Computed values

According to mBEEF, Pt₂Al (Pnma) has an electronic density of states near the Fermi level (within about 0.4 eV) of 0.361 states/eV per atom. At the PBEsol level, SrPt2In3 (Cmcm) (remark: without LO-TO splitting) shows a top zone-centre optical mode of 201 1/cm. According to HSE06, neutral V_N in La₃N₂S (P3̄m1) (supercell of 24 atoms) has an electronic density of states near the Fermi level (within about 0.4 eV) of 0.304 states/eV per atom. According to PBEsol, In substituting for Zn (10-fold site) in LuZn12 (C2/m) (1 in 24) has an energy of substitution of 0.85 eV. At the LDA level, neutral V_F (3-fold site) in CsMnF₄ (P4/n) (supercell of 24 atoms) shows a total spin moment per cell of 17 Bohr magnetons and a maximum site-projected spin moment of 4.762 Bohr magnetons. According to PET-OMat-S (machine-learned potential), Ru₅Co₇ (P6̄m2) has a formation enthalpy of 0.12 eV atom⁻¹. At the r²SCAN level, Ta substituting for Sc (site 2 of 2) in Sc2S3 (Fddd) (6.25% Ta) shows a unit-cell parameter a of 7.354 Å, a lattice parameter b of 10.34 Å, a lattice parameter c of 22.06 Å, an average distance from the dopant site to its 6 nearest neighbors of 2.496 Å and a volumetric strain based on volume per atom of -1.864 %. According to PBEsol+DMFT, Ti_Mn in Sr₂Mn₂O₅ (Pbam) (substitution level 1/8) (remark: not the ground state) has a maximum dynamically screened moment of a d shell in the paramagnetic state of 4.601 Bohr magnetons and a maximum instantaneous local moment of a d shell of 4.645 Bohr magnetons. At the MS-PBEl level, Ir_Nb (site 2 of 2) in niobium diselenide (P6₃/mmc) (substitution level 1/12) (remark: doubtful: it includes the strain energy of another functional's geometry) shows an energy of substitution of 1.95 eV. At the PBEsol level, neutral Nᵢ in Y₈GeAs₃Te₃ (R3̄m) (30-atom cell, μ_i = μ_i(pure element)) shows a formation energy of -1.98 eV. According to PET-OMat-S (machine-learned potential), In₂AlGaSe₄ (P1) has an aggregate shear-wave velocity V_S of 1.294 km s⁻¹ and a Θ_D (elastic) of 138.1 K. At the N12 level, CsNa₃La₂Ru₂O₁₂ (P4̄m2) (remark: doubtful: the cell and its end members may not have kept one structure) shows a ΔH_mix relative to Cs₂LaRuO₆ (Fm3̄m) and Na₂LaRuO₆ (Fm3̄m) of 1.032 meV/atom. At the PBEsol level, SrCa₄S₅(100) surface (C2/m) (thickness t = 11.6 Å) shows a surface energy σ of 1.28 J/m^2. At the PBEsol level, CoPdNi₄ (Cmmm) shows an atomic volume of 11.2 A^3/atom. At the PBEsol level, neutral V_Al (next to 9 Al, 1 Ru and 2 Y) in YRuAl₁₁ (P1̄) (26-atom cell, μ_i = μ_i(pure element)) shows a formation energy of 0.56 eV. According to PBEsol, a (101̄0)-oriented film of Sc₃As₂S (thickness ≈ 10 Å, indexed as {211} in the underlying cubic cell, In substituted for the outermost Sc) has an average distance from each atom to its closest neighbor of 2.631 Å, a thickness between the outermost atoms of 9.411 Å and a nearest-neighbor distance between a substituted site and the rest of the film of 2.817 Å. At the HSE06 level, HfTi₃As₂P₂(112̄0) surface (P3m1) (thickness t = 7.1 Å) shows an electronic density of states near the Fermi level (within about 0.2 eV) of 0.476 states/eV per atom. At the rMS-RPBEl level, La_Ba in BaAg₂Sb₂ (Cmme) (substitution level 1/6) shows an electronic density of states near the Fermi level (within about 0.4 eV) of 0.270 states/eV per atom. At the PBEsol level, Ta₅Pt(100) surface (Cmmm) (thickness t = 10.0 Å) shows a computed bandgap of 0.00 eV. According to r²SCAN, Hg₂Mg₇ZnSe₂Te₈ (Cm) (remark: doubtful: it includes the strain energy of another functional's geometry) has a ΔH_mix relative to HgZn₄SeTe₄ (R3m) and HgMg₄SeTe₄ (R3m) of 1.065 meV/atom. At the PBEsol level, the (100) surface of ZrRuAl (Cmcm) (6.1 Å film) shows a WF of 4.25 eV. At the PBEsol level, Zr₂TaSi₂(100) surface (P4/mbm) (thickness t = 10.2 Å) shows a WF of 3.82 eV. According to HSE06, vanadium incorporated on the Ti sublattice in Ti₂Ir₆B (Fm3̄m) (substitution level 1/8) has an electronic density of states near the Fermi level (within about 0.4 eV) of 0.333 states/eV per atom. At the HSEsol level, Pd₆CuZn₂(100) surface (Fmmm) (thickness t = 8.0 Å) shows a computed bandgap of 0.00 eV.